HSE06 predicts that Ti<sub>3</sub>Sn<sub>2</sub>O<sub>10</sub> [Cmm2] has a calculated E<sub>g</sub>^dir of 3.42 eV.
HSE06 gives Mg<sub>4</sub>GeSi [R-3m] a calculated E<sub>g</sub>^dir of 1.32 eV.
HSE06 predicts that Y<sub>3</sub>NTe<sub>3</sub> [P2<sub>1</sub>/c] has a calculated E<sub>g</sub>^dir of 1.85 eV, a calculated energy gap including spin-orbit interaction of 1.63 eV, a crystal density of 5.56 g/cm3 and a signed distance to the hull of all other phases (positive above) of 3 meV per atom.
r²SCANh predicts that MgTeO<sub>4</sub> [P2/c] has a calculated E<sub>g</sub>^dir of 3.68 eV, a crystal density of 5.49 g/cm3 and a signed distance to the hull of all other phases (positive above) of -52 meV per atom.
HSE06 predicts that LaFeO<sub>3</sub> perovskite [Pnma] has a calculated E<sub>g</sub>^dir of 3.64 eV, a crystal density of 6.65 g/cm3 and a signed distance to the hull of all other phases (positive above) of -57 meV per atom. Experimentally, LaFeO3 (Pnma) has a density of 6.63 g/cm³ (orthorhombic).
HSE06 predicts that SnB4O7 [Pmn21] has a calculated E<sub>g</sub>^dir of 5.42 eV, a calculated energy gap including spin-orbit interaction of 4.73 eV, a crystal density of 4.45 g/cm3 and a signed distance to the hull of all other phases (positive above) of 10 meV per atom. When SnB4O7 (Pmn21) is measured, the density is 4.44 g/cm³ (β, calculated from X-ray cell).
HSE06 gives Si<sub>2</sub>BSb [I-42d] a calculated E<sub>g</sub>^dir of 0.26 eV and a calculated energy gap including spin-orbit interaction of 0.13 eV.
HSE06 predicts that double perovskite Ba<sub>2</sub>YBiO<sub>6</sub> [Fm-3m] has a calculated E<sub>g</sub>^dir of 3.94 eV.